InBr (indium monobromide) (Cmcm, orthorhombic) by r2SCAN+rVV10 => electron effective mass m* 0.24 m_0
AlPS4 (aluminium thiophosphate) (P-42c, tetragonal) by r²SCAN => electron effective mass m* 1.12 m_0
Ag1 As1 Ca1 O4 (Cmcm, orthorhombic) by r²SCAN => electron effective mass m* 0.39 m_0
Ba2GaSbO6 (Fm-3m) by r²SCAN => electron effective mass m* 0.19 m_0
As1 In3 Se3 (R3m, rhombohedral) by r2SCAN+rVV10 => electron effective mass m* 0.16 m_0
Cu3 Te3 Y1 (R-3, rhombohedral) by r2SCAN+rVV10 => electron effective mass m* 0.66 m_0
Au1 O2 Sc1 (P6_3/mmc, hexagonal) by r²SCAN => electron effective mass m* 0.70 m_0
kesterite AZTS by r2SCAN+rVV10 => electron effective mass m* 0.17 m_0
BiCl3 (bismuth(III) chloride) (P6_322, hexagonal) by r2SCAN+D4 => electron effective mass m* 0.54 m_0
Ag2ZnGeSe4 (I-4) by r2SCAN+rVV10 => electron effective mass m* 0.11 m_0
B1 In1 O2 (R-3c, rhombohedral) by r²SCAN => electron effective mass m* 0.69 m_0
spinel Y2CdS4 by r²SCAN => electron effective mass m* 0.28 m_0
Ag2 I2 Te1 Zn1 (P6_3mc, hexagonal) by r2SCAN+rVV10 => electron effective mass m* 0.16 m_0
Ga1 Nb1 O6 Pb2 (Cm, monoclinic) by r²SCAN => electron effective mass m* 2.16 m_0
Br6 Rb2 Sb1 Tl1 (Fm-3m, cubic) by r²SCAN => electron effective mass m* 0.31 m_0
LiSbS2 (C2/c) by r2SCAN+rVV10 => electron effective mass m* 0.24 m_0